DFT results

formula; symmetry; functional; remark; HSE06 Raman shift of the most intense line above 50 cm⁻¹ [cm⁻¹]; HSE06 differential Raman cross section per unit volume of the most intense peak above 50 cm⁻¹ [10⁻⁹ per cm and steradian]; total Raman dS/dΩ (HSE06, non-LO modes with ω > 50 cm⁻¹) [10⁻⁹ per cm and steradian]; area of the most intense Raman band as a percentage of the total spectral area (HSE06) [%]; ω_max(Γ) in HSE06 without LO-TO splitting [cm⁻¹]
ZnBaP2Se6; No. 4; hybrid DFT (HSE06); relaxed again to a volume 9% larger than its try's; 223; 1137.2; 4422.6; 26; 497